{"compound": "Nb3Br7Cl", "space_group": "P3m1, trigonal", "method": "HSE06", "calculated smallest direct band-gap energy E_g,dir [eV]": 1.26}
{"compound": "La3NiRh", "space_group": "C2/m, monoclinic", "method": "r2SCAN", "Rh 4d PDOS per atom integrated over occupied states": 8.3, "occupied Rh 4d band centre relative to E_F [eV]": -2.83}
{"compound": "LiPuVF6", "space_group": "P-31c, trigonal", "method": "r²SCAN+U", "⟨q_Bader⟩(Li) [e]": 0.92, "⟨q_Bader⟩(Pu) [e]": 2.34, "⟨q_Bader⟩(V) [e]": 1.63, "⟨q_Bader⟩(F) [e]": -0.82}
{"compound": "Rb3Dy2ErS6", "space_group": "C2/m, monoclinic", "method": "r²SCAN+rVV10", "energy separation ΔE to the next valence band [eV]": 0.00}